Simulation summary

Ta3Os4SiB2 (P4/mbm)
functional: GGA-PBE
ρ: 16.78 g/cm³
signed distance to the hull of all other phases (positive above): 164 meV atom⁻¹
crystal binding energy relative to isolated atoms: 7.86 eV per atom
electronic density of states at the Fermi level N(E$_{F}$): 0.52 per eV per atom